Simulation summary

We ran r2SCAN on orthorhombic Mn3Ir5 [Cmmm] and found that its modulus of rigidity is 156 GPa and its E is 388 GPa.
When PKU-5 (Al4B6O15) is calculated with r2SCAN+rVV10, the average volume per atom is 9.7 Å³/atom.
When orthorhombic TiGa23Al8Sb32 [Cmm2] is calculated with r2SCAN+rVV10, the modulus of rigidity is 31 GPa and the E is 79 GPa.
When orthorhombic CsBaI3 [Pnma] is calculated with r2SCAN, the average volume per atom is 55.4 Å³/atom.
We ran r2SCAN on orthorhombic SrSc4O6 [Cmcm] and found that its modulus of rigidity is 86 GPa and its E is 219 GPa.
When Li2HgZn2SnS6 [P-4] is calculated with r2SCAN, the net spin moment is 0.00 μB per atom.
When the (101) facet of α′-tetraphosphorus triselenide is calculated with r2SCAN+rVV10, the E_surf is 0.18 J/m^2.
When orthorhombic ZrPd2Pt [Cmcm] is calculated with r2SCAN, the average volume per atom is 16.1 Å³/atom.
When Sc2Cu2Ag [I4/mmm] is calculated with r2SCAN, the enthalpy of formation is -0.23 eV per atom.
When rhombohedral K2Pt8Zn [R-3m] is calculated with r2SCAN, the enthalpy of formation is -0.24 eV per atom.
When the (010) facet of orthorhombic YPd5Ag2Hg2 [Cmmm] is calculated with r2SCAN, the E_surf is 0.70 J/m^2.
We ran r2SCAN on rhombohedral La6WO12 [R-3] and found that its calculated E_g (direct) is 3.62 eV.